{"formula": "AlCl3 adsorbed on Al/Ni-terminated NiAl(110) precovered with 3.0 (EtCp) per nm²", "case": "1.64 nm² cell", "xc": "rev-vdW-DF2", "longest intra-adsorbate Al-Cl bond length [angstrom]": 2.17}